First-principles data

When a surface In atom (bonded to 4 O, and to N of the adsorbate; 1.1 Å below the adsorbate-free surface's top heavy atom) beside intact adsorbed Zr(NMe2)4 on bare a-InGaZnO4 (coverage 0.86 × 10¹⁴ cm⁻²) is calculated with PBEsol ΔSCF on r²SCAN+rVV10 geometries (remark: its lab check passed, but had no case like this; one small patch, and a learned potential made the glass; partly dissociated, with a bond stretched by over 18%), the In 3d5/2 CLS relative to the substrate component is -0.18 eV.
We ran PBEsol ΔSCF on r²SCAN+rVV10 geometries on a surface In atom (bonded to 5 O; 1.7 Å below the surface's top heavy atom; one of 3 alike) of hydroxylated bixbyite In2O3(111), with 3.4 bridging OH per nm² and found that its In 3d5/2 CLS relative to the substrate component is 0.51 eV.
We ran HSE06 ΔSCF on r²SCAN+rVV10 geometries on an In atom (in C2H6In; bonded to 2 C, and to 2 F of the surface) of reacted InMe3 (split into C2H6In (on F) and CH3 (on Hf)) on fluorinated monoclinic HfO2(-111), with 18.3 F per nm² (coverage 0.76 per nm²) (remark: not checked against measurements; the surface is metastable, as it has a lower form; other products may be lower) and found that its ΔBE(In 3d5/2) vs. In bonded to 3 C in InMe3(g) is 1.71 eV.
When an In atom (bonded to 3 Cl, and to 3 O of the surface) of intact adsorbed InCl3 on amorphous Al2O3 bearing 7.2 OH groups per square nanometer (coverage 0.90 × 10¹⁴ cm⁻²) is calculated with HSE06 ΔSCF on r²SCAN+rVV10 geometries (remark: not checked against measurements; one small patch, and a learned potential made the glass; the surface is metastable, as it has a lower form; a bond of the surface opens), the ΔBE(In 3d5/2) vs. gas-phase InCl3 (reference In bonded to 3 Cl) is -2.84 eV.